crystal  symmetry  system  method  p-type Seebeck coefficient S (10¹⁹ cm⁻³, 300 K, AMSET) [uV/K]  maximum p-type power factor at 300 K from AMSET [μW/(cm K²)]  doping-optimised p-type AMSET power factor along the most favourable axis at 300 K [μW/(cm K²)]  p-type power factor anisotropy at 300 K (AMSET, best-axis peak over worst-axis value at the same doping)  p-type zT_max at 300 K for an assumed κ_lat
orthorhombic GeSe  -  temperature: 300, bands: hse06, carriers: holes, doping: 19  AMSET without the carriers' screening of phonons (r2SCAN's bands fitted to HSE06's, with spin-orbit coupling)  303  8.2  9.5  1.4  0.18
BiInTe  Pnma, #62  temperature: 300, bands: hse06, carriers: holes, doping: 19  AMSET without the carriers' screening of phonons (r2SCAN's bands fitted to HSE06's, with spin-orbit coupling)  258  9.7  24.9  54.4  0.25
ZnGeAsP  Cc, #9  temperature: 300, bands: hse06, carriers: holes, doping: 19  AMSET without the carriers' screening of phonons (r2SCAN's bands fitted to HSE06's, with spin-orbit coupling)  229  23.0  25.3  1.2  0.39
In4Se3  Pnnm, #58  temperature: 300, bands: hse06, carriers: holes, doping: 19  AMSET without the carriers' screening of phonons (r2SCAN's bands fitted to HSE06's, with spin-orbit coupling)  170  4.1  8.2  5.3  0.12
zinc-blende CdS  F-43m, #216  temperature: 300, bands: hse06, carriers: holes, doping: 19  AMSET without the carriers' screening of phonons (r2SCAN's bands fitted to HSE06's, with spin-orbit coupling)  359  8.9  8.9  1.0  0.19